Simulation summary

aqueous scission of the silicon–oxygen bond in SiF3-OSiF3 (a molecular model for SiO2) by HF in the presence of H3O⁺, 3 further explicit waters, etchant at 1 mol/L, its parts already together, associative path by ωB97M-V/C-PCM//B3LYP-D4 (remark: this method missed its lab check; the change with temperature is unreliable; rough, as its top isn't a saddle) => log10 of the Eyring rate per bond in s⁻¹ (80 °C, 1 mol/L of preassociated etchant) 0.9
Si–N bond cleavage by aqueous HF2⁻ in the silicon nitride cluster model Si(OH)3-NH2, 3 further explicit waters, etchant at 1 mol/L, associative path by PBE0-D3(BJ)/SMD//B3LYP-D4 (remark: this method missed its lab check; the change with temperature is unreliable; ωB97M-V's Si-N barriers are far below those from measured etch rates) => log10 of the Eyring rate per bond in s⁻¹ (80 °C, 1 mol/L of etchant) 6.5
the aqueous cleavage of the Si-O bond of SiH3-OSiH3 (a cluster model of hydrogen silsesquioxane) by HF2⁻, 3 further explicit waters, etchant at 1 mol/L, associative path by PBE0-D3(BJ)/SMD//B3LYP-D4 (remark: this method missed its lab check; the change with temperature is unreliable) => log10 of the Eyring rate per bond in s⁻¹ (80 °C, 1 mol/L of etchant) 1.9
aqueous scission of the indium–oxygen bond in In(OH)2(H2O)-OIn(OH)2(H2O) (a molecular model for In2O3) by HF in the presence of H3O⁺, 3 further explicit waters, etchant at 1 mol/L, its parts already together, a path on which the metal first binds the new group by PBE0-D3(BJ)/SMD//B3LYP-D4 (remark: this method missed its lab check; the change with temperature is unreliable; the metal has fewer neighbors than in many solids, so may react far more easily than its film; the metal may hold too few waters; ωB97M-V's barriers on metals are below measured ones; forms with a further bridge, which can be much lower, were left out) => log10 of the Eyring rate per bond in s⁻¹ (80 °C, 1 mol/L of preassociated etchant) 5.1
the aqueous cleavage of the Ga-O bond of Ga(OH)2(H2O)-OIn(OH)2(H2O) (a cluster model of an oxide of In, Ga, Zn or Sn, such as IGZO or ITO) by HF with H3O⁺, 3 further explicit waters, etchant at 1 mol/L, its parts already together, a path on which the metal first binds the new group by r²SCAN-D4/SMD//B3LYP-D4 (remark: this method missed its lab check; the change with temperature is unreliable; the metal has fewer neighbors than in many solids, so may react far more easily than its film; the metal may hold too few waters; ωB97M-V's barriers on metals are below measured ones; forms with a further bridge, which can be much lower, were left out) => log10 of the Eyring rate per bond in s⁻¹ (80 °C, 1 mol/L of preassociated etchant) 5.1
the aqueous cleavage of the Ge-O bond of Ge(OH)3-OGe(OH)3 (a cluster model of GeO2) by F⁻, 3 further explicit waters, etchant at 1 mol/L, associative path by LC-ωPBE-D3(BJ)/SMD//B3LYP-D4 (remark: this method missed its lab check; the change with temperature is unreliable) => log10 of the Eyring rate per bond in s⁻¹ (80 °C, 1 mol/L of etchant) 1.6
NH3-mediated hydrolysis of the Si–Br bond on halogen-etched silicon in aqueous media (cluster model: Si(SiH3)3–Br), 3 further explicit waters, etchant at 1 mol/L, direct path with no adduct by ωB97M-V/C-PCM//B3LYP-D4 (remark: this method missed its lab check; the change with temperature is unreliable; rough, as its top isn't a saddle) => log10 of the Eyring rate per bond in s⁻¹ (80 °C, 1 mol/L of etchant) 6.6
aqueous Si(CH2SiH3)2(OH)-CH2SiH3 + H2O reaction (Si–C cleavage, cluster model of SiC or SiCO), 3 further explicit waters, in pure water, direct path with no adduct by LC-ωPBE-D3(BJ)/SMD//B3LYP-D4 (remark: this method missed its lab check; the change with temperature is unreliable) => log10 of the Eyring rate per bond in s⁻¹ (80 °C, in pure water) -16.9, log10 of the Eyring rate per bond in s⁻¹ (160 °C, in pure water) -12.8
the aqueous cleavage of the Ga-P bond of GaCl2(H2O)-PH2 (a cluster model of GaP) by H3PO4, 3 further explicit waters, etchant at 1 mol/L, a path on which the metal first binds the new group by LC-ωPBE-D3(BJ)/SMD//B3LYP-D4 (remark: this method missed its lab check; the change with temperature is unreliable; the metal has fewer neighbors than in many solids, so may react far more easily than its film; the metal may hold too few waters; ωB97M-V's barriers on metals are below measured ones) => log10 of the Eyring rate per bond in s⁻¹ (80 °C, 1 mol/L of etchant) 4.8, log10 of the Eyring rate per bond in s⁻¹ (160 °C, 1 mol/L of etchant) 4.3
Sn–O bond cleavage in Sn(OH)3-OSn(OH)3 (a cluster model of SnO2) by HF2⁻ in aqueous solution, no further explicit waters, etchant at 1 mol/L, a path on which the metal first binds the new group by r²SCAN-D4/SMD//B3LYP-D4 (remark: this method missed its lab check; the change with temperature is unreliable; the metal has fewer neighbors than in many solids, so may react far more easily than its film; the metal may hold too few waters; with so few waters the separated reactants lie too high, so the etchant seems too reactive; ωB97M-V's barriers on metals are below measured ones; forms with a further bridge, which can be much lower, were left out) => log10 of the Eyring rate per bond in s⁻¹ (80 °C, 1 mol/L of etchant) -2.8
the aqueous cleavage of the Si-O bond of Si(OH)3-OSiH3 (a cluster model of SiO2) by H3PO4 with H3O⁺, 3 further explicit waters, etchant at 1 mol/L, its parts already together, associative path by LC-ωPBE-D3(BJ)/SMD//B3LYP-D4 (remark: this method missed its lab check; the change with temperature is unreliable; a lower path may exist) => log10 of the Eyring rate per bond in s⁻¹ (80 °C, 1 mol/L of preassociated etchant) 1.7, log10 of the Eyring rate per bond in s⁻¹ (160 °C, 1 mol/L of preassociated etchant) 1.8
Si-O bond breaking by H2SO4(aq) in SiO2 modeled as a Si(OSiH3)2F-OSiH3 cluster, 3 further explicit waters, etchant at 1 mol/L, its parts already together, associative path by PBE0-D3(BJ)/SMD//B3LYP-D4 (remark: this method missed its lab check; the change with temperature is unreliable) => log10 of the Eyring rate per bond in s⁻¹ (80 °C, 1 mol/L of preassociated etchant) -0.5, log10 of the Eyring rate per bond in s⁻¹ (160 °C, 1 mol/L of preassociated etchant) 0.0
aqueous cleavage of the Si-O bond of Si(CH3)3-OSi(OH)3 (a cluster model of a silylated oxide or low-k film) by HCl, 3 further explicit waters, etchant at 1 mol/L, its parts already together, direct path with no adduct by ωB97M-V/C-PCM//B3LYP-D4 (remark: this method missed its lab check; the change with temperature is unreliable) => log10 of the Eyring rate per bond in s⁻¹ (80 °C, 1 mol/L of preassociated etchant) -2.1
Si(SiH3)F2-SiH3 + HO2⁻ reaction in water (Si–Si bond oxidation, silicon cluster model), 3 further explicit waters, etchant at 1 mol/L, multistep oxidation by LC-ωPBE-D3(BJ)/SMD//B3LYP-D4 (remark: this method missed its lab check; the change with temperature is unreliable) => log10 of the Eyring rate per bond in s⁻¹ (80 °C, 1 mol/L of etchant) 6.3
the aqueous cleavage of the Nb-O bond of NbO(OH)2-ONbO(OH)2 (a cluster model of Nb2O5) by HF, 3 further explicit waters, etchant at 1 mol/L, a path on which the metal first binds the new group by r²SCAN-D4/SMD//B3LYP-D4 (remark: this method missed its lab check; the change with temperature is unreliable; a lower path may exist; the metal has fewer neighbors than in many solids, so may react far more easily than its film; the metal may hold too few waters; ωB97M-V's barriers on metals are below measured ones; forms with a further bridge, which can be much lower, were left out) => log10 of the Eyring rate per bond in s⁻¹ (80 °C, 1 mol/L of etchant) 2.7
aqueous cleavage of the Si-Si bond of Si(OSiH3)(SiH3)2-SiH3 (a cluster model of silicon under its native oxide) by water, 3 further explicit waters, in pure water, associative path by PBE0-D3(BJ)/SMD//B3LYP-D4 (remark: this method missed its lab check; the change with temperature is unreliable; a lower path may exist) => log10 of the Eyring rate per bond in s⁻¹ (80 °C, in pure water) -4.4, log10 of the Eyring rate per bond in s⁻¹ (160 °C, in pure water) -2.8